formula	symmetry	system	theory	remark	result	experimental value
Fe4Co3Pd	#123	-	DFT (PBEsol)	-	density 9.021 g/cm³; mean distance to the nearest neighbour 2.451 Å; lattice constant a 2.748 Å; lattice constant c 12.35 Å; mean distance from the Pd site to its 8 nearest neighbours 2.652 Å	-
germanium monosulfide	#160	(0001)-plane biaxial strain: -3%, cell clamped out of plane	rev-vdW-DF2	-	energy relative to the unstrained cell 17.83 meV/atom; mean in-plane stress, positive in tension -4.742 GPa	-
InGa2Al3P6	#6	biaxially strained by +1.5% in the (010) plane	PET-OMat-S (machine-learned potential)	-	energy relative to the unstrained cell 4.804 meV/atom; mean in-plane stress, positive in tension 2.343 GPa	-
SrLaFe2O5	#26	-	r2SCAN meta-GGA	-	largest spin moment on one atom 3.970 μB	-
Ba3SrZr2O8	#38	+3% [001] uniaxial strain	r2SCAN meta-GGA	-	uniaxial stress, positive in tension 4.484 GPa	-
InAlP2	#216	-	r²SCAN+D3(BJ)	-	volume 23 Å³/atom	-
Mg2CdZn3O6	#8	-1.5% [001] uniaxial strain	vdW-DF-cx	-	mean electron effective mass 0.20 m_e	-
Ni2SeTe	#164	lattice fixed to that of Cr2SeTe	SCAN	-	net magnetic moment 0.2 μB/atom	-
zirconium trichloride	#193	under uniaxial strain of +1.5% in the [1-100] direction, other dimensions fixed	DFT-LDA	doubtful	density of states within about 0.2 eV of the Fermi level 0.376 states/eV per atom	-
CdI2	R-3m	-	SevenNet-0+D3(BJ) (machine-learned potential)	-	shear modulus (Hill average) 7.27 GPa; Young's modulus (Hill average) 19.24 GPa; elastic constant C11 37.27 GPa; elastic constant C12 16.67 GPa; elastic constant C13 9.59 GPa; elastic constant C33 23.33 GPa	CdI2 (CdI2 type, P-3m1): shear modulus 8.51 GPa (298 K, Hill average of single-crystal elastic constants, Brillouin scattering)
BiOBr	Pnma	-	r2SCAN meta-GGA	-	hole mass (harmonic mean over directions) 1.119 m_e	-
Sb2SeTe2	-	sheet, +1% uniaxial strain along a shortest lattice vector	DFT (PBEsol)	without LO-TO splitting	highest zone-center phonon frequency 185 cm-1	-
CaVS3	#99	-	DFT (PBEsol)	-	largest spin moment on one atom 1.007 μB	-
Y6ScAlN8	#10	-	DFT (PBE)	doubtful: it includes the strain energy of another functional's geometry	formation energy -1.6 eV/atom	-
K2WAuF6	#225	-	DFT (PBE)	doubtful: a missing or small moment may come from starting with too little spin, or none	formation energy -2.1 eV/atom	-
In2GaAl3N6	#8	under +4.5% shear between [100] and [010]	LAK	-	mean electron effective mass 0.24 m_e	-
Ge3Si3N8	#6	(001)-plane biaxial strain: +1.6%, cell clamped out of plane	DFT (PBE)	-	calculated smallest direct gap 2.855 eV	-
TiNb2TaO8	Pm	-1.6% biaxial strain in the (010) plane	r2SCAN meta-GGA	-	calculated band gap 0.0 eV	-
beta-quartz GeO2	P6222	-	mBJ	-	mean electron effective mass 0.48 m_e	-
SrAuBi	#194	biaxially strained by +1% in the (10-10) plane	SevenNet-l3i5 (machine-learned potential)	-	energy relative to the unstrained cell 0.811 meV/atom; mean in-plane stress, positive in tension 0.414 GPa	-
Pt2GeSi	Cm	-	PET-OMat-S (machine-learned potential)	-	formation energy -0.6 eV/atom	-
CrMoO5	#85	-	r2SCAN meta-GGA	-	largest spin moment on one atom 2.290 μB	-
WMoSSe3	P3m1	+0.8% uniaxial strain along [11-20]	GFN1-xTB (tight binding)	-	energy relative to the unstrained cell 0.566 meV/atom; uniaxial stress, positive in tension 1.189 GPa	-
Mg2GeSiN4	#7	+1.6% [100] uniaxial strain	DFT (PBEsol)	-	longest distance from N to its first shell of neighbours 2.121 Å; mean transverse strain -0.333 %	-
ZrTiNbN3	#156	-	MACE-MPA-0 (machine-learned potential)	without LO-TO splitting	highest zone-center phonon frequency 498 cm-1	-
YSc6N7	#166	biaxially strained by -1% in the (0001) plane	DFT (PBEsol)	-	strain normal to the (0001) plane 0.468 %	-
InGaN2	#115	-	PBE+D3(BJ)	-	volume 14 Å³/atom	-
Ti2SiGe	#10	(001)-plane biaxial strain: +3%, cell clamped out of plane	DFT (PBEsol)	-	density of states within about 0.2 eV of the Fermi level 0.584 states/eV per atom; energy relative to the unstrained cell 25.92 meV/atom; mean in-plane stress, positive in tension 8.711 GPa	-
AuAlTeSe	#25	at 8 GPa	r²SCAN+D3(BJ)	-	volume 21 Å³/atom	-
Fe2CoPd	#187	-	PW91	-	net magnetic moment 1.8 μB/atom	-
β-cobalt	-	-	DFT (PBEsol)	-	mean distance to the nearest neighbour 2.450 Å; lattice constant a 3.465 Å; mean distance from the Co site to its 12 nearest neighbours 2.450 Å	a = 3.55 Å (fcc (β), 293 K)
LaLuAl2O6	#155	-	r2SCAN meta-GGA	doubtful: it includes the strain energy of another functional's geometry	formation energy -3.6 eV/atom	-